Compound & Case & Method & Remark & Average distance between the defect B atom and 3 neighboring N atoms [Å] \\
\hline
AlN & Hf(Al)-B(Al) complex, defect charge -1, C1 point symmetry & RPBE at r²SCAN's lattice & the ground state's spin is unsure & 1.643 \\